With HISS, we obtain for a gallium vacancy near the interface of SiO$_{2}$ with the two polar faces of GaN (depth 3.9 Å in GaN, interface 2 = N-polar (000-1) GaN meeting SiO$_{2}$, 4 N nearest neighbours) (remark: one site in one model; the same calculation in HSE06 missed its lab check) a transition level above valence band of GaN (0/-1) of 1.69 eV and a transition level above valence band of GaN (-1/-2) of 2.20 eV. With r2SCAN, we obtain for near-interfacial oxygen vacancy in the Al$_{2}$SiO$_{5}$/GaN(0001) system (a-Al$_{2}$SiO$_{5}$/GaN(0001) (Ga face) interface 1, site in the a-Al$_{2}$SiO$_{5}$ 0.8 Å from the interface, 2 Al + 1 Ga neighbours) (remark: one site in one model; the same calculation in HSE06 missed its lab check) a transition level above valence band of GaN (+1/0) of 2.19 eV. Calculations on substitutional Mg on the Ga site near the interface of Al$_{2}$O$_{3}$ on GaN(0001) (interface 1 (Al$_{2}$O$_{3}$ on Ga-polar GaN(0001)), 0.6 Å into the GaN) with HSE06 (remark: one site in one model; involves a charge at which the stack's own anions bond to each other; this method missed its lab check) yield a transition level above valence band of GaN (+1/0) of 0.17 eV. Calculations on a near-interface Ga dangling bond (three N neighbours) with an extra O, Si$_{3}$N$_{4}$ on polar-face GaN (interface 1 (Si$_{3}$N$_{4}$ on Ga-polar GaN(0001)), 0.6 Å into the GaN) with HISS (remark: one site in one model; a metastable level in HSE06; a lower structure may be missing; the passivant also bonds to other atoms; the defect moves or rebonds away from this site; the same calculation in HSE06 missed its lab check) yield a transition level above valence band of GaN (+1/0) of 1.90 eV. Calculations on interstitial H near the interface of pseudomorphic Al0.5Ga0.5N on GaN(0001) (2.7 Å into the GaN from interface 1, the Ga face, (0001), of GaN against Al0.5Ga0.5N, bonded to 1 N at charge +1, bonded to 3 Ga at charge -1) with TASK (remark: one site in one model; one charge is only metastable; its depth differs with its charge; the same calculation in HSE06 missed its lab check) yield a transition level above valence band of GaN (+1/0) of 3.45 eV. Calculations on Ga vacancy near the interface of coherently strained Al$_{0.25}$Ga$_{0.75}$N on GaN(0001) (d = 1.0 Å into Al$_{0.25}$Ga$_{0.75}$N from interface 2, (000-1) N-face of GaN abutting Al$_{0.25}$Ga$_{0.75}$N, NN: 4 N) with r2SCAN (remark: one site in one model; the defect moves or rebonds away from this site; not converged with the cell's size; the same calculation in HSE06 missed its lab check) yield a transition level above valence band of GaN (+3/0) of 0.02 eV. Calculations on an O vacancy near the interface of HfO2 on GaN(0001) (3.3 Å into the amorphous HfO2 from interface 1, the Ga face, (0001), of GaN against HfO2, at a site bonded to 4 Hf) with HISS (remark: one site in one model; a metastable level in HSE06; not converged with the cell's size; the same calculation in HSE06 missed its lab check) yield a transition level above valence band of GaN (+1/0) of 3.33 eV.